{"formula": "MgO", "sg": "Fm-3m, No. 225", "case": "Ti dopant on a Mg site neighboring a vacant O site, charge 0, spin 1, about C4v symmetry, nucleus: O with 6 Mg at 2.10 to 2.11 Å, 4.59 Å from the atom with the most spin, mean of 4 alike", "xc": "r2SCAN on HSE06 geometries", "remark": "in a test radical the isotropic part was over 25% off the all-electron value", "isotropic ¹⁷O hyperfine coupling a [MHz]": 3.27, "axial ¹⁷O hyperfine coupling b (A∥ = a + 2b) [MHz]": 0.21}
{"formula": "baddeleyite (ZrO2)", "case": "Pd dopant on a Zr site, charge -3, spin 1/2, about C1 symmetry, nucleus: O with 3 Zr at 2.06 to 2.20 Å and 1 Pd at 2.12 Å, 2.12 Å from the atom with the most spin", "xc": "DD-PBE0 on HSE06 geometries", "isotropic ¹⁷O hyperfine coupling a [MHz]": -34.7, "axial ¹⁷O hyperfine coupling b (A∥ = a + 2b) [MHz]": -5.87, "quadrupole coupling eQVzz/h of ¹⁷O [MHz]": -1.09, "net spin on the atom (in its Voronoi cell) [electrons]": 0.036}